Simulation summary

With rev-vdW-DF2, we obtain for Co(CH3CH(CH3)NCHCHNC(CH3)CH3)(ads) on CoAl(110) (Al/Co-terminated) a d_max(Co-N) within the adsorbate of 1.94 Å and a d_max(C-N) within the adsorbate of 1.49 Å.